Calculated properties

Task: estimate the DFT (r2SCAN) result for Pb substituting for Al in TiCo2Al2 in I4/mmm (1 in 10) (remark: doubtful: it includes the strain energy of another functional's geometry).
Answer: energy of substitution 2.06 eV

Q: What does mBEEF give for a tetragonal Mg2 Pd1 Sn2(101) slab in I4₁/amd (9.1 Å thick layer)?
A: The density of states N(E) averaged over approximately EF ± 0.2 eV is 0.205 states/eV per atom.

Q: What does hybrid DFT (HSE06) give for Sr2NH in R-3m?
A: The calculated smallest direct gap is 2.775 eV.

Q: What does r2SCAN+SOC give for Sr2Pt4CuAl3 in P-4m2?
A: The density of states N(E) averaged over approximately EF ± 0.4 eV is 0.421 states/eV per atom.

Task: estimate the PET-OMat-S (machine-learned potential) result for tetragonal Mn1 Pt2 Zr1 in I4/mmm.
Answer: formation energy from the elements -0.76 eV atom⁻¹

Task: estimate the hybrid DFT (HSE06) result for a cubic Fr2 Se1(110) slab in Fm3̄m (11.9 Å thick layer).
Answer: surface formation energy 0.16 J/m^2

Task: estimate the hybrid DFT (HSE06) result for the Si_{P} defect in rhombohedral Fr4 P2 Zn1 in R3̄m (substituted fraction x = 1/8) (remark: doubtful: the cell isn't fully relaxed).
Answer: calculated largest Eg near the Fermi energy 0.569 eV, calculated energy separation between the highest filled and lowest empty states 0.569 eV, net spin magnetization integrated over the cell 1 μ_B and maximum site-projected spin moment 0.185 μ_B

Q: What does SCAN+rVV10 give for the (10-11) surface of IrRh2In4 in R-3m (7.7 Å film)?
A: The density of states N(E) averaged over approximately EF ± 0.2 eV is 0.593 states/eV per atom.

Task: estimate the r2SCAN+rVV10 result for trigonal Co1 Ir1 La1 O6 in P312.
Answer: calculated energy gap 0.00 eV

Q: What does HSE06+D3 give for a sheet of orthorhombic C₂N₂H₅Cl in Cmc2₁ (3 layers thick) (remark: doubtful)?
A: The electron affinity χ is 3.45 eV.

Q: What does BEEF-vdW give for a trigonal Hg1 S1 Te3 Zn3(112̄0) slab in P3m1 (4.2 Å thick layer) (remark: doubtful: it includes the strain energy of another functional's geometry)?
A: The surface formation energy is 0.11 J/m^2.

Task: estimate the hybrid DFT (HSE06) result for Ba3LaIn4 in P4/mmm.
Answer: calculated energy gap 0.00 eV

Q: What does DFT (PBEsol) give for PdBiSe in P213?
A: The density of states N(E) averaged over approximately EF ± 0.4 eV is 0.412 states/eV per atom.

Q: What does DFT-LDA give for a sheet of monoclinic I2 S2 Ti1 in C2/m (3 layers thick)?
A: The ionization potential is 5.99 eV.

Task: estimate the DFT (r2SCAN) result for a monoclinic Mg1 Te3 Zn2(010) slab in Cc (6.6 Å thick layer).
Answer: surface formation energy 0.37 J/m^2

Task: estimate the DFT (r2SCAN) result for the P_{O} defect (next to 4 La) in orthorhombic La2 O5 Sn1 in Pbam (substituted fraction x = 1/20).
Answer: lattice parameter a 6.727 angstrom, cell length b 9.799 angstrom, c-axis lattice parameter 3.447 angstrom, mean distance between the dopant and its 4 nearest neighbours 2.637 angstrom and relative change in volume per atom 4.264 %